Simulation summary

Crystal; Space group; System; Functional; Result; experiment
PmTaO4; P2/c; -; DFT (r2SCAN); "volumetric mass density 8.28 g/cc; energy above the convex hull of competing phases -69 meV atom⁻¹"; -
hexagonal mercuric oxide; No. 152; -; r2SCAN+rVV10; E_form -0.4 eV/atom; formation enthalpy -89.54 kJ/mol (red hexagonal)
Ge1 Li1 Zr1; No. 189; -; DFT (r2SCAN); total magnetic moment per atom 0.0 μB/atom; -
vacancy-ordered double perovskite rubidium hexachlorozirconate; -; -; r2SCAN+rVV10; "largest principal effective mass of holes 1.98 mₑ; vertical energy spacing from the valence band edge to the next band below 0.00 eV; minimum interband spacing to the next-higher band over near-edge electron states 0.00 eV; minimum splitting between the top two valence bands near the VBM 0.00 eV; max(⟨m_e*⟩, ⟨m_h*⟩) 2.31 mₑ; average effective mass m* of the heavier charge carrier relative to that of the lighter one 1.17"; -
Mg2 N2 Sr1; No. 164; -; r2SCAN+rVV10; calculated band gap 2.4 eV; -
NaCaSbF6; P3; -; DFT (r2SCAN); atomic volume 13 Å³/atom; -
K1 Pd2 Si2; No. 139; wavelength: 633, thickness: 10; PBE, for the best-conducting or the mean polarisation; lowest plasmon energy ħω_p (highest-conductivity or averaged polarization) 13.30 eV; -
NaC8; R3m; -; r2SCAN+rVV10; calculated band gap 0.0 eV; -